1. tetragonal SrTiO3 in I4/mcm, Os on Ti's site, charge 0, spin 1, about C1 symmetry, nucleus: Os with 6 O at 1.93 to 2.00 Å, part of the defect and with the most spin: DD-PBE0 on HSE06 geometries (remark: some of the distortion may be the host's own) local spin population from Voronoi analysis 1.331 electrons
2. surface reaction cyclo[CH<sub>2</sub>CH<sub>2</sub>CH<sub>2</sub>CHCHCH](ads) → chd(ads) + H(ads) on Pt(111), chd: 1,3-cyclohexadiene: rev-vdW-DF2 (remark: this method missed its lab check) forward activation barrier from the adsorbed reactant 0.82 eV
3. adsorbate-free β-Si<sub>3</sub>N<sub>4</sub>(0001), surface Si atom (bonded to 3 N, and to F of the adsorbate; 0.2 Å below the adsorbate-free surface's top heavy atom; Si-N 1.72 to 1.78 Å, Si-adsorbate F 1.56 Å) beside reacted SF6 (split into F2S (on N) and 4 × F (on Si)), 0.67 nm⁻² coverage: r2SCAN ΔSCF on r2SCAN+rVV10 geometries (remark: its lab check passed, but had no case like this; the surface is metastable, as it has a lower form; other products may be lower) Si 2p3/2 BE (vs. E<sub>vac</sub> of the adsorbate-free surface, one-point calibration to experiment) 108.09 eV, XPS chemical shift of Si 2p3/2 from the substrate component 1.28 eV, initial-state contribution to the Si 2p3/2 core-level shift relative to the substrate peak 1.00 eV, Si 2p3/2 final-state shift vs. the substrate line 0.28 eV
4. single C atom on a freestanding 1H-WSe<sub>2</sub> monolayer with one Se vacancy in the top surface, landing site on approach from below: r2SCAN+rVV10 (remark: bonds of the sheet break open) net magnetic moment 0.00 Bohr magnetons
5. gas-phase oxidative addition IrCp + HI → IrHCpI: ωB97M-V//ωB97X-D3(BJ) (remark: this method missed its lab check on transition metals' reaction enthalpies; strong spin-orbit coupling is left out) enthalpy of reaction at 298 K -368.2 kJ mol⁻¹, Gibbs free energy of reaction at 100 °C and 1 bar -305.2 kJ mol⁻¹, Gibbs free energy of reaction at 200 °C and 1 bar -287.9 kJ mol⁻¹, Gibbs free energy of reaction at 300 °C and 1 bar -270.6 kJ mol⁻¹, Gibbs free energy of reaction at 400 °C and 1 bar -253.4 kJ mol⁻¹
6. the reaction CH3N(CH2)CH3* → CH3N(CH)CH3* + H* on Al/Cu-terminated θ-CuAl2(101): RPBE//rev-vdW-DF2 (remark: not checked against measurements) reaction energy at infinite separation of the adsorbed species 0.63 eV
7. monoclinic HfO<sub>2</sub>, Mg-Cu pair (Mg<sub>Hf</sub>–Cu<sub>i</sub>), charge +2, spin 1/2, about C1 symmetry, nucleus: Cu with 4 O at 1.81 to 1.84 Å, 1 Mg at 2.49 Å and 1 Hf at 2.65 Å, part of the defect, 3.57 Å from the atom with the most spin: hybrid DFT (HSE06) local spin population from Voronoi analysis -0.002 electrons, d contribution to the site's PAW-sphere spin magnetisation -0.001 electrons
8. the reaction SiH3Cl* → SiH2Cl* + H* on Si-terminated PtSi(011) (axes b < a < c) precovered with 6.3 Cl per nm², 1.58 nm² cell: rev-vdW-DF2 breaking Si-H bond distance at the TS 1.75 Å, ν‡ (magnitude of the imaginary frequency, fixed slab) 121 cm^-1, net atomic Bader charges summed over the adsorbate in the transition state 0.20 e, zero-point vibrational energy correction to the forward reaction barrier -0.03 eV
9. a free-standing (010) film of 6 cation layers cut from polar orthorhombic (Pca21) HfO2, polar axis c, 2×1 cell, bare, doped with 2 Gd for Hf and 1 O vacancy per 53 Å² cell, dopants in the middle layers: LDA on r2SCAN+rVV10 geometries (remark: not checked against measurements; includes the doped film's leaving its phase) dissolution energy of bixbyite Gd<sub>2</sub>O<sub>3</sub> with displaced host cations forming monoclinic HfO<sub>2</sub> -0.528 eV per Gd
10. ZB GaN containing 4.17% magnesium and 4.17% germanium (cation basis), no applied stress, one SQS realization with cell contents Ga<sub>44</sub>Mg<sub>2</sub>Ge<sub>2</sub>N<sub>48</sub>: DFT (PBEsol) (remark: not checked against measurements) energy relative to the wurtzite phase 19.7 meV per formula unit
11. Al<sub>3</sub>Nb in I4/mmm, No. 139, Hf at the Al position, lowest-energy inequivalent site: DFT (r2SCAN) (remark: not checked against measurements) dissolution energy of Hf with elemental bulk Hf and Al as reference states 0.91 eV
12. amorphous In-Ga-Zn oxide (In:Ga:Zn = 1:3:6), Zn atom (with a share of the trapped electrons; neighbours O at 1.95, 2.15 and 2.17 Å; nearest metal Zn at 2.40 Å; 1.77 Å from the defect) at an O vacancy holding one H (charge -1; as H on metal; the missing O was bonded to 4 Zn; nearest metals Zn at 1.6 Å, Zn at 1.8 Å, Zn at 1.8 Å, Zn at 2.3 Å and Zn at 3.1 Å): LAK on r2SCAN geometries (remark: such values missed their lab check; a learned potential made the glass; metals trap two of the electrons, and in HSE06 such forms are almost never as stable as charge +1) ⁶⁷Zn C_Q -22.1 MHz, EFG asymmetry parameter η 0.72
13. the product complex of the gas-phase ligand exchange MoF5 + AlI3 → MoF4I + AlFI2, doublet: ωB97M-V//ωB97X-D3(BJ) (remark: not checked against measurements) enthalpy relative to the separated reactants at 298 K -176.7 kJ mol⁻¹
14. layer of atomic F on the Si-terminated tetragonal WSi2(112) surface, 9.7 at./nm² of F: rev-vdW-DF2 (remark: this method missed its lab check on pure metals; metastable, as a structure with another adatom moved lies lower) ⟨E<sub>ads</sub>⟩ per F, reference HF(g) − ½ H<sub>2</sub>(g), negative if exothermic -1.28 eV
15. gas-phase dissociative electron attachment e⁻ + W(CO)4(thf) → W(CO)3(thf)⁻ + CO, thf: tetrahydrofuran: ωB97M-V//ωB97X-D3(BJ) (remark: not checked against measurements) reaction threshold energy from thermochemistry at 0 K 1.02 eV
16. an O vacancy with added 2 H near the interface of monoclinic HfO2(001) on amorphous SiO2, 6.2 Å into the amorphous SiO2 from interface 1: TASK (remark: one site in one model; a metastable level in HSE06; its depth differs with its charge; the same calculation in HSE06 missed its lab check) E(+2/+1) − E<sub>v</sub>, m-HfO<sub>2</sub> 3.50 eV
17. diamond cubic Si in Fd-3m, Be on Si's site, charge -1, spin 1/2, about Cs symmetry, nucleus: Si with 4 Si at 2.36 to 2.37 Å, 5.8 Å from the atom with the most spin: DD-PBE0 on HSE06 geometries (remark: probably depends on the cell's size; the isotropic part lacks core polarization) isotropic ²⁹Si hyperfine parameter A<sub>iso</sub> -6.88 MHz, ²⁹Si dipolar hyperfine coupling T (A∥ = a<sub>iso</sub> + 2T) -3.86 MHz
18. rutile (TiO<sub>2</sub>), vanadium at the Ti position, spin-polarized, total moment 1 μB at charge state 0 and 2 μB at charge state -1: DFT (r2SCAN) (remark: depends on the cell's size) ΔQ in the one-dimensional configuration coordinate diagram (0/-1) 2.88 amu^½ Å, largest shift in atomic position between the relaxed 0 and -1 charge states 0.17 Å
19. bare W(110), surface W atom (bonded to 10 W, and to N of the adsorbate; 0.1 Å above the adsorbate-free surface's top heavy atom) beside intact adsorbed NF3, coverage 0.88 per nm²: RPBE ΔSCF on r2SCAN+rVV10 geometries (remark: its lab check passed, but had no case like this; at best metastable, as a reacted form is lower) W 4f7/2 binding energy (referenced to the Fermi level, calibrated to one measured line) 31.19 eV, XPS chemical shift of W 4f7/2 from the substrate component -0.20 eV
20. TS1 for HF-induced cleavage of the Si-Si bond of the Si cluster model Si(SiH<sub>3</sub>)(OH)<sub>2</sub>-SiH<sub>3</sub> in water, 6 further explicit waters, etchant at 1 mol/L, associative path; at this point: Si-F forms: B3LYP-D4/C-PCM Si–Si distance to the leaving group 2.340 Å, imaginary frequency (absolute value) 67 cm^-1, Si···F distance for the bond being formed 2.319 Å, ∠(incoming group···central atom–leaving group) 75 deg
21. amorphous In-Ga oxide (In:Ga = 1:5), O atom (bonded to 1 In and 2 Ga; 3.31 Å from the defect) at interstitial H (charge -1; as a hydroxyl; nearest metals Ga at 2.5 Å, Ga at 2.5 Å, Ga at 2.6 Å, Ga at 2.6 Å and Ga at 2.9 Å): DFT (r2SCAN) (remark: such values missed their lab check; a learned potential made the glass; metals trap two of the electrons, and in HSE06 such forms are almost never as stable as charge +1; includes a lasting rearrangement of the glass) C_Q (e²qQ/h) of ¹⁷O 5.15 MHz, EFG asymmetry parameter η 0.80
22. Si0.5Ge0.5(100)-(2×1), with one H on each dimer atom, then modified (added HCl: 0.8 per nm²), recoil ejection of SiCl from the surface, kick along the outward normal to the group SiCl as a whole, which has 1 Si-Si and 2 Si-Ge bonds to the surface and whose Si lies 1.93 Å below the highest atom, 1.22 nm² cell at 0 K, one trajectory after a recoil of 8.763 eV: r2SCAN molecular dynamics Δz(SiCl, t = 118.64 fs) 3.53 Å, Δz(SiCl, t = 147.24 fs) 4.00 Å, Δz(SiCl, t = 182.44 fs) 4.53 Å
23. corundum (Al<sub>2</sub>O<sub>3</sub>), Mg-Y pair (Mg<sub>Al</sub>–Y<sub>Al</sub>), charge +2, spin 3/2, about C1 symmetry, nucleus: Y with 8 O at 2.07 to 3.00 Å, part of the defect, 3.05 Å from the atom with the most spin: hybrid DFT (HSE06) (remark: the isotropic part lacks core polarization) A<sub>iso</sub>(⁸⁹Y) -7.07 MHz, Y-89 axial HFCC b (A∥ = a<sub>iso</sub> + 2b) -1.32 MHz
24. [WOF<sub>3</sub>(OH)(H<sub>2</sub>O)]⁻ anion in water, spin doublet, distorted octahedral coordination: B3LYP-D4/C-PCM with no outer waters largest harmonic wavenumber 3829 cm^-1
25. bare Mo(110), band of the antisymmetric deformation of CH3 bonded to Si (2 modes per cell) at the reacting site before the step F* + SiMe3* → SiMe3F (earlier: SiMe3F dissociates at its bond to F), 1.1 nm² cell: r2SCAN+rVV10 (remark: such values missed their lab check in r2SCAN+rVV10) intensity-weighted harmonic frequency ΣI_iω_i/ΣI_i 1438 cm^-1, ν̃_harm with H replaced by ²H 1039 cm^-1
26. AlAs in F-43m, No. 216, tensile loading in the [210] direction, uniaxial stress state: RPBE true stress σ at a tensile strain of 1% 0.89 GPa, true stress σ at a tensile strain of 2.5% 2.23 GPa, true stress σ at a tensile strain of 5% 4.39 GPa, true stress σ at a tensile strain of 7.5% 6.42 GPa, true stress σ at a tensile strain of 10% 8.29 GPa, true stress σ at a tensile strain of 12.5% 9.93 GPa
27. gaseous CuCl(NH3), name: amminechlorocopper: binary-encounter-Bethe (BEB) theory on G0W0 levels//ωB97X-D3(BJ) (remark: not checked against measurements) 70 eV total electron ionisation (EI) cross-section 10.1 Å², 100 eV total electron ionisation (EI) cross-section 10.4 Å², 200 eV total electron ionisation (EI) cross-section 9.24 Å², 500 eV total electron ionisation (EI) cross-section 6.14 Å², 1000 eV total electron ionisation (EI) cross-section 3.95 Å²
28. a shorted capacitor of polar (Pca21) HfO2 (001) between Ti-ended TiN(111) electrodes, 8 cation planes thick, rock-salt TiN strained to fit the film, abrupt single-domain model, polarization counted from cubic fluorite, with 1/2 O removed and 1/2 N added for each outermost cation at its top interface: RPBE on r2SCAN+rVV10 geometries (remark: not checked against measurements) E<sub>up</sub> − E<sub>down</sub> per unit area 0.04 J/m²
29. a-SiO<sub>2</sub> with one OH per six Si and one extra Co atom, ensemble mean over amorphous models, lowest-energy site in each: PBEsol on r2SCAN geometries (remark: not checked against measurements; the glass is a bond-switching model) (2+/+) charge transition level above the VBM 1.82 eV, (+/0) charge transition level above the VBM 3.01 eV, (0/−) charge transition level above the VBM 3.92 eV
30. glassy Ga<sub>2</sub>O<sub>3</sub>, Ga atom (with a share of the trapped electrons; neighbours O at 1.89, 1.90 and 1.90 Å; nearest metal Ga at 2.45 Å; 1.54 Å from the defect) at an O vacancy holding one H (charge -1; as H on metal; the missing O was bonded to 3 Ga; nearest metals Ga at 1.5 Å, Ga at 1.7 Å, Ga at 2.0 Å, Ga at 3.1 Å and Ga at 3.3 Å): LAK ΔSCF on r2SCAN geometries (remark: not checked against measurements; a learned potential made the glass; metals trap two of the electrons; without the cell's charged background, about 0.2 eV higher per unit of positive charge) Ga 2p chemical shift in binding energy, referenced to the average of all Ga sites in the defect-free film -0.81 eV
31. wurtzite GaN in P6<sub>3</sub>mc, No. 186, As-Fe pair (As<sub>N</sub>–Fe<sub>Ga</sub>), charge -1, spin 2, about C1 symmetry, nucleus: Ga with 4 N at 1.90 to 1.96 Å, 3.23 Å from the atom with the most spin: hybrid DFT (HSE06) e²qQ/h for ⁶⁹Ga -13.1 MHz, EFG asymmetry parameter η 0.45, local spin population from Voronoi analysis 0.007 electrons, PAW-sphere s spin population of the atom 0.002 electrons, p-orbital spin population in the atom's PAW sphere 0.003 electrons, d contribution to the site's PAW-sphere spin magnetisation 0.003 electrons
32. reactant complex of the gas-phase oxidative addition Pt(acac)2 + CH3OH → PtH(CH3O)(acac)2, singlet; acac: acetylacetonate: PBE0-D3(BJ)//ωB97X-D3(BJ) (remark: not checked against measurements) enthalpy relative to the separated reactants at 298 K -28.1 kJ mol⁻¹